First-principles data

[HSE06+D3] C4H6O2 (Fdd2), 4 GPa: average electron effective mass = 1.51 m₀
[PBEsol] Y2SeO6 (I-42m), under biaxial strain of -1% in the (110) plane: average electron effective mass = 0.75 m₀
[AK13] MgSiO3 post-perovskite (Cmcm), uniaxially strained by +2.4% along [100]: average electron effective mass = 0.44 m₀
[LDA (VWN)] cubic SrSnO3 (Pm-3m): average electron effective mass = 0.20 m₀
[LDA] Mg2YSbO6 (R3): average electron effective mass = 0.45 m₀
[LAK] ZnAl2O4 spinel (Fd-3m), -0.5% uniaxial strain along [110]: average electron effective mass = 0.38 m₀
[rVV10] C8H10BrNO (P-1): average electron effective mass = 2.89 m₀
[GLLB-SC] BaCuSF (P4/nmm): average electron effective mass = 0.44 m₀